Simulation summary

r²SCAN+rVV10 gives the (110) surface of CoCu3Al4 (P4/mmm) (10.3 Å film) a density of electronic states g(E) within roughly 0.2 eV on either side of the Fermi level of 0.246 states/eV per atom, a spin polarization ratio near the Fermi energy of 5.17 % and a largest single-site spin moment (m_max) of 1.211 Bohr magnetons.
r2SCAN predicts that Pt substituting for Pd (next to 3 Al and 8 Mg) in Mg4Pd2GaAl (P-6m2) (1 in 8) has a substitution energy E_sub of -0.98 eV.
PBEsol gives the (112̄0) surface plane of Au₄GaSc₂Zn (R3̄m) (d_slab = 9.2 Å) a work function Φ of 4.26 eV.
TPSSh gives CaMgAgInSe4 (I-4) a calculated band-gap energy of 2.05 eV.
r2SCAN gives the point defect Cᵢ⁰ in CN₂Zr₃ (P6̄m2) (36-atom host supercell, chemical potentials taken from the elemental phases) a formation enthalpy of 3.47 eV.
rVV10 gives an atomically thin sheet of Ga₄S₃Te (Cm) (number of layers: 1) a calculated band-gap energy of 1.19 eV.
r2SCAN gives nickel rhodite (NiRh₂O₄) (I4₁/amd) (remark: doubtful: the run may have ended in a false, metastable or unconverged electronic or spin state) a density of electronic states g(E) within roughly 0.4 eV on either side of the Fermi level of 0.368 states/eV per atom, a spin polarization ratio near the Fermi energy of -93.39 % and a largest single-site spin moment (m_max) of 1.492 Bohr magnetons.
r2SCAN gives BeMgSe₂ (I4̄2d) a V/N of 21.3 Å3/atom.